Simulation summary

Task: estimate the DFT-r2SCAN result for TiCuP2 [P4/nmm].
Answer: density of states at the Fermi energy 0.35 per eV per atom

Task: estimate the r2SCAN+rVV10 result for triclinic C12H16Cl4N2O6Pt [P-1].
Answer: E_form -0.5 eV/atom

Task: estimate the r2SCAN+rVV10 result for orthorhombic ordered In0.75Al0.25Te [Pmn21].
Answer: Te 5p orbital occupancy per atom 4.3 and centroid of the occupied Te 5p PDOS (E_F = 0) -3.11 eV

Task: estimate the DFT-r2SCAN result for tetragonal BaCu2V2O8 [I-42d].
Answer: net spin moment 0.0 μB per atom

Task: estimate the r2SCAN+U result for BaW6O18 [C2/m].
Answer: mean atoms-in-molecules (AIM) basin volume for Ba 23.1 Å³, mean atoms-in-molecules (AIM) basin volume for W 8.8 Å³ and mean atoms-in-molecules (AIM) basin volume for O 14.0 Å³

Q: What does DFT-r2SCAN give for monoclinic PuMoN3 [P21/m]?
A: The modulus of the Pu atomic spin moment with SO coupling is 3.91 μ_B and the modulus of the Mo atomic spin moment with SO coupling is 0.15 μ_B.

Q: What does DFT-r2SCAN give for Hf2TiP2 [P4/mbm]?
A: The resistivity × MFP, worst axis is 30.2 ×10⁻¹⁶ Ω m².

Task: estimate the DFT-r2SCAN result for K2Se2O7 [C2/c].
Answer: B/G 1.99, longitudinal wave velocity 3.72 km s⁻¹, shear-wave speed c_s 2.04 km s⁻¹, Debye velocity 2.27 km s⁻¹, Debye temperature 266 K and lower limit of lattice thermal conductivity 0.67 W/mK